Calculated properties

- hexagonal silicon carbide [P6_3mc], Si-site Ge impurity at the basal 90° Shockley partial dislocation with C core, 4H polytype, Burgers vector 1/3⟨1-100⟩, line along ⟨11-20⟩, glide plane (0001), core structure: glide set, with the double-period reconstruction, one defect per 12.3 Å of line: r2SCAN (remark: this method missed its lab check in Si) binding energy to the dislocation (positive if they attract, Fermi level 0.48 eV above the valence band) 0.27 eV, binding energy to the dislocation (positive if they attract, Fermi level 2.4 eV above the valence band) 0.27 eV